Within DD-PBE0 on HSE06 geometries, Ag on Ti's site in tetragonal SrTiO3 [I4/mcm] (charge 0, spin 1/2, about C1 symmetry, nucleus: Ag with 6 O at 1.97 to 2.11 Å, part of the defect and with the most spin) (remark: transition-metal guests' couplings missed their lab check; this charge is never the stable one; some of the distortion may be the host's own; the orbital term is left out, and may be large) is found to have an axial ¹⁰⁷Ag hyperfine coupling b (A∥ = a + 2b) of -25.7 MHz.
Within PBEsol on HSE06 geometries, Ag on Hf's site in HfZrO4 [Pc] (polar orthorhombic phase, Hf and Zr in alternate (001) planes, charge +1, spin 1, about C1 symmetry, nucleus: Ag with 5 O at 1.98 to 2.52 Å, part of the defect, 2.52 Å from the atom with the most spin) (remark: transition-metal guests' couplings missed their lab check; a lower, rearranged state exists; the orbital term is left out, and may be large) is found to have an axial ¹⁰⁷Ag hyperfine coupling b (A∥ = a + 2b) of -3.75 MHz.
Ag at an interstitial site (Ag_i) in beta-Si3N4 (charge 0, spin 1/2, about C3h symmetry, nucleus: Ag with 9 N at 2.53 to 2.86 Å and 3 Si at 2.71 Å, part of the defect and with the most spin) was studied in DD-PBE0 on HSE06 geometries (remark: transition-metal guests' couplings missed their lab check; the orbital term is left out, and may be large), where its axial ¹⁰⁷Ag hyperfine coupling b (A∥ = a + 2b) equals -1.61 MHz.